- orthorhombic VTaO<sub>5</sub> [Pnma]: r²SCAN electronic permittivity by r2SCAN 4.38
- NaCuSe [P63/mmc]: r²SCAN electronic permittivity by r2SCAN 7.81
- cubic ordered Mg<sub>0.75</sub>Zn<sub>0.25</sub>S [P-43m]: r²SCAN electronic permittivity by r2SCAN 4.13
- trigonal WTl<sub>2</sub>O<sub>6</sub> [P321]: r²SCAN electronic permittivity by r2SCAN 6.74
- orthorhombic copper aluminum selenide [Pmc2<sub>1</sub>]: r²SCAN electronic permittivity by r2SCAN 6.84 [lab value: CuAlSe2 (chalcopyrite, I-42d): electronic permittivity 6.3 (from refractive index squared)]
- rhombohedral AlBeCuO<sub>3</sub> [R-3m]: r²SCAN electronic permittivity by r2SCAN 4.74
- hexagonal CdLuAsSe [P6<sub>3</sub>mc]: r²SCAN electronic permittivity by r2SCAN 9.14
- monoclinic disodium trititanate [P2<sub>1</sub>/m]: r²SCAN electronic permittivity by r2SCAN 4.14
- Ba9Hg2Se9 [I4/mmm]: r²SCAN electronic permittivity by r2SCAN 5.65
- rhombohedral diindium trioxide [R-3m]: r²SCAN electronic permittivity by r2SCAN 4.46 [lab value: In2O3 (Ia-3): electronic permittivity 4.5]
- normal spinel dimagnesium titanate [Fd-3m]: r²SCAN electronic permittivity by r2SCAN 3.56
- orthorhombic silicon ditelluride [Ibam]: r²SCAN electronic permittivity by r2SCAN 7.57
- tetragonal VBO<sub>4</sub> [I4<sub>1</sub>/amd]: r²SCAN electronic permittivity by r2SCAN 9.52
- trigonal Al<sub>6</sub>AsP<sub>5</sub> [P31m]: r²SCAN electronic permittivity by r2SCAN 7.52
- (CO2)(TeF6) [P-1]: r²SCAN electronic permittivity by r2SCAN 1.97
- LiTlZn2O4 [Pmn21]: r²SCAN electronic permittivity by r2SCAN 5.27
- hexagonal NbRbSe<sub>2</sub> [P6<sub>3</sub>/mmc]: r²SCAN electronic permittivity by r2SCAN 11.17
- triclinic ZnMg<sub>3</sub>Na<sub>4</sub>H<sub>12</sub> [P-1]: r²SCAN electronic permittivity by r2SCAN 3.71
- olivine-type GaYCaO<sub>4</sub>: r²SCAN electronic permittivity by r2SCAN 3.42
- tetragonal Sn<sub>7</sub>PbZn<sub>16</sub>Si<sub>8</sub>P<sub>32</sub> [P-4]: r²SCAN electronic permittivity by r2SCAN 10.16
- ZnGa2GeAsP3 [Cmc21]: r²SCAN electronic permittivity by r2SCAN 10.43
- monoclinic GaZn<sub>2</sub>Sr<sub>2</sub>LiN<sub>4</sub> [P2<sub>1</sub>/m]: r²SCAN electronic permittivity by r2SCAN 6.34
- K2SiAs2 [Ibam]: r²SCAN electronic permittivity by r2SCAN 5.62
- hexagonal Zn<sub>3</sub>BN<sub>3</sub> [P6<sub>3</sub>/m]: r²SCAN electronic permittivity by r2SCAN 5.01
- orthorhombic ordered CdSe<sub>0.25</sub>S<sub>0.75</sub> [Pmn2<sub>1</sub>]: r²SCAN electronic permittivity by r2SCAN 5.63
- Sr5MgAl2(BO3)6 [R-3]: r²SCAN electronic permittivity by r2SCAN 3.02
- Ga2SbP [I-42d]: r²SCAN electronic permittivity by r2SCAN 12.23
- orthorhombic TaSr<sub>4</sub>Na<sub>6</sub>SbO<sub>12</sub> [F222]: r²SCAN electronic permittivity by r2SCAN 3.35
- tetragonal BeMgTe<sub>2</sub> [I-42d]: r²SCAN electronic permittivity by r2SCAN 5.96
- monoclinic Sc<sub>2</sub>TeSe<sub>2</sub> [C2]: r²SCAN electronic permittivity by r2SCAN 9.93
- triclinic Sm<sub>4</sub>H<sub>4</sub>O<sub>21</sub>Se<sub>4</sub> [P1]: r²SCAN electronic permittivity by r2SCAN 3.00
- trigonal CdTl<sub>2</sub>O<sub>2</sub> [P-3m1]: r²SCAN electronic permittivity by r2SCAN 7.85